Ca2GeS4(001) (space group No. 70), d_slab = 7.5 Å by r²SCAN+D3(BJ) → surface energy 0.5 J/m2
TaTcIrAl (space group F-43m) by rev-vdW-DF2 (remark: doubtful: it includes the strain energy of another functional's geometry) → E_f -0.7 eV per atom
RbLiZnO2 (space group No. 12), In replacing Zn (In_Zn), 1/6 substitution by HSE06 hybrid DFT → ΔE_sub 1.9 eV
CrOCl (space group Pmmn), sheet, 2 layers by LDA+U → electron affinity (EA) 5.4 eV
Ca2In8Sn (space group Cmmm), Sc substituting for Ca, 1 in 6 by DFT-LDA (remark: doubtful: it includes the strain energy of another functional's geometry) → ΔE_sub 0.2 eV
Cs4CuAgAs2 (space group No. 12) by MS-PBEl → atomic volume 38 Å3/atom
Ba9Ge4O (space group No. 12), neutral Ge vacancy (V_Ge), 28 atoms/cell by GGA-PBEsol (remark: doubtful: it relaxed to a cell whose proportions differ from the given one's by over 8%) → electronic DOS in a window of about ±0.4 eV centered on the Fermi energy 0.550 states/eV per atom
ZrNb3N4 (space group No. 187), neutral N vacancy (V_N) (next to 6 Nb), 32 atoms/cell by r2SCAN meta-GGA → electronic DOS in a window of about ±0.4 eV centered on the Fermi energy 0.357 states/eV per atom
Ag2CuSnSe4 (space group No. 121) by HISS → electronic DOS in a window of about ±0.4 eV centered on the Fermi energy 0.423 states/eV per atom
Y2Pt2Bi (space group P4/mbm) by AM05 (remark: doubtful: it includes the strain energy of another functional's geometry) → E_f -1.1 eV per atom
Cd2ZrO4 (space group No. 95) by HLE17 → strong-absorption onset (α = 10 μm⁻¹) 4.230 eV, R at 589 nm 11.56 %, refractive index at 589 nm 2.030, Im(ñ) at 589 nm 0.000, refractive index at 193 nm 1.827, Im(ñ) at 193 nm 1.101
SnGeS2Se2 (space group No. 8) by rev-vdW-DF2 (remark: doubtful: differences from other cells or methods may come from unequal k-meshes, smearings or other settings) → harmonic average of the effective mass of holes over crystal directions 0.567 m_e